At the DFT (PBE) level, CuCoW2 in P4/mmm shows a density of states within about 0.2 eV of the Fermi level of 0.864 states/eV per atom and a mean Fermi velocity of 3.619 10⁵ m/s.